Simulation summary

monoclinic ordered Zr0.25Ti0.75O2 (No. 13) / HSEsol / net magnetization 0.00 μB/atom
SrCrF5 (C2/c) / r2SCAN+U / net magnetization 0.00 μB/atom
roquesite (copper indium disulfide) / HSE06 / net magnetization 0.00 μB/atom
Hf2AlC MAX phase / PBEsol / net magnetization 0.00 μB/atom
hexagonal KNi2In9 (No. 191) / r2SCAN / net magnetization 0.00 μB/atom
orthorhombic SmMoO3 (No. 62) / r2SCAN (remark: 4f moments left out) / net magnetization 0.00 μB/atom
Ti9Ge5Si2 (I-42m) / PBEsol / net magnetization 0.00 μB/atom
trigonal Na2SrS2 (No. 164) / HSE06 / net magnetization 0.00 μB/atom
LiSrS (P4/nmm) / r2SCAN / net magnetization 0.00 μB/atom
orthorhombic LiYB4 (No. 65) / r2SCAN / net magnetization 0.00 μB/atom
B20 PdGa / r2SCAN / net magnetization 0.00 μB/atom
orthorhombic RbTlZnSiTe4 (No. 23) / HSE06 / net magnetization 0.00 μB/atom
orthorhombic B2CN2 (No. 31) / HSE06 / net magnetization 0.00 μB/atom
rhombohedral In3Ir4Sb3Te6 (No. 146) / r2SCAN / net magnetization 0.00 μB/atom
orthorhombic carborundum (SiC) (No. 55) / HSE06 / net magnetization 0.00 μB/atom
CaCuO3 (Pnma) / r2SCAN / net magnetization 0.00 μB/atom
hexagonal Ba3P (No. 193) / r2SCAN+rVV10 (remark: the magnetic order is undecided) / net magnetization 0.18 μB/atom
tetragonal MgSb2 (No. 98) / r2SCANh / net magnetization 0.00 μB/atom
rhombohedral TiVFe4Ge2 (No. 166) / r2SCAN / net magnetization 0.00 μB/atom
rhombohedral BiSiSe3 (No. 148) / r2SCAN+rVV10 / net magnetization 0.00 μB/atom
orthorhombic NaFePtO4 (No. 26) / r2SCAN+U / net magnetization 0.00 μB/atom
Cs2HfGe2O6 (R-3m) / r2SCAN+rVV10 / net magnetization 0.00 μB/atom
orthorhombic NbSiB (No. 63) / PBEsol / net magnetization 0.00 μB/atom
rhombohedral Sn4As3Te (No. 166) / rev-vdW-DF2 / net magnetization 0.00 μB/atom